unsupported 6-cation-layer ZrO2 (-111) slab cleaved from the monoclinic P21/c phase, no surface passivation, Mg incorporated mid-film on Zr sites, 1 per 44 Å² cell along with 1 oxygen vacancy
functional: PBEsol on r2SCAN+rVV10 geometries
remark: not checked against measurements
ΔE_sol for host + rock-salt MgO → Mg-doped host + monoclinic ZrO2: 1.879 eV per Mg
absolute change in vacuum-level offset upon doping: 0.13 eV

free-standing (101) slab of tetragonal (P42/nmc) Hf0.5Zr0.5O2 with 6 cation layers, indexing cell 3.6 × 3.6 × 5.2 Å, Hf–Zr alternating-plane order, bare faces, 1 Mg-for-Hf and 1 O vacancy per 45 Å² cell, dopants in the second cation layer from the surface
functional: PBEsol on r2SCAN+rVV10 geometries
remark: not checked against measurements; the doped film is only metastable
ΔE_sol for host + rock-salt MgO → Mg-doped host + monoclinic HfO2: -0.001 eV per Mg
ΔE_vac(doped) − ΔE_vac(undoped) with ΔE_vac taken as dopant-side face minus far face: -0.92 eV